Computed values

| formula | symmetry | case | theory | remark | result |
|---|---|---|---|---|---|
| orthorhombic As5 B4 Ga1 | Imm2 | - | PBEsol+D3(BJ) | doubtful: it includes the strain energy of another functional's geometry | formation energy 0.02 eV atom⁻¹ |
| CoNi3Ge4 | Pm | neutral Ge vacancy (site 3 of 4), 32-atom cell | r2SCAN | - | average outward movement of the atoms coordinating the defect site -0.003 Å; largest atomic shift in the host crystal 0.124 Å |
| CuZnP2O7 | C2 | - | PBEsol | - | highest spin magnetic moment among all atomic sites 0.654 μB |
| ErBi2O4I | P4/mmm | - | GAM | - | highest spin magnetic moment among all atomic sites 2.629 μB |
| Nb2Mn3Ge | R-3m | neutral Ge-on-Nb antisite, 24-atom cell | HSE06 | doubtful | net spin magnetic moment per cell 31.82 μB |
| trigonal Al2 Mg3 Pd4 | P-3m1 | (10-10)-oriented surface, film 11.3 angstroms in thickness | HSE06 | - | calculated bandgap energy 0.00 eV |
| monoclinic Ca2 Ge1 Rh1 Sn1 | C2/m | (010)-oriented surface, film 8.8 angstroms in thickness | r2SCAN+D3(BJ) | - | E_vac − E_F 3.36 eV |
| orthorhombic B2 La3 N4 | Immm | (100)-oriented surface, film 5.4 angstroms in thickness | r2SCAN | doubtful: the cells may differ in a second way, such as a distortion that only some of them made, so their differences needn't come from the stated change | surface energy 1.38 J m-2 |
| hexagonal Fr1 Sc1 Se2 | P6_3/mmc | Ra-for-Fr substitution, 1 in every 8 substituted | LDA | doubtful | net spin magnetic moment per cell 0.000 μB; highest spin magnetic moment among all atomic sites 0.000 μB |
| CaBi | P63/mmc | (10-10) surface, 16.8 Å film | r2SCAN | doubtful | E_vac − E_F 2.88 eV |
| tetragonal B4 Ga1 P4 Sb1 | I-4 | neutral H interstitial, 30-atom host supercell | HSE06 | - | calculated width of the largest electronic gap close to E_F 1.043 eV; calculated HOMO-LUMO gap 0.000 eV |
| orthorhombic Cs2 Si1 Zn1 | Cmcm | - | PET-MAD-S 1.6 (machine-learned potential) | - | volume 37.8 Å^3/atom |
| monoclinic Mg2 Pb3 S5 | C2/m | neutral antisite S on the Pb sublattice (site 2 of 2), 40-atom host supercell | AM05 | - | calculated width of the largest electronic gap close to E_F 0.680 eV; calculated HOMO-LUMO gap 0.680 eV |
| SmPdP | P63/mmc | - | r2SCAN | - | net spin moment 1.81 μB per atom |
| orthorhombic ordered Sr0.5Ca0.5MgZnGe2 | C222 | - | vdW-DF-C09 | doubtful: it includes the strain energy of another functional's geometry | formation energy -0.45 eV atom⁻¹ |
| triclinic ordered Mg0.75Cd0.25TiN2 | P1 | - | PET-OMat-S+D3(BJ) (machine-learned potential) | - | volume 12.7 Å^3/atom |